Calculated properties

Within HSE06+BSE, HfO₂ in C2/m is found to have a binding energy of the lowest Q = 0 exciton of 1.090 eV, a lowest bright exciton energy of 5.782 eV and a BSE refractive index at 589 nm of 2.011. When HfO2 (phase not stated) is measured, the refractive index is 2.08 (at 480 nm).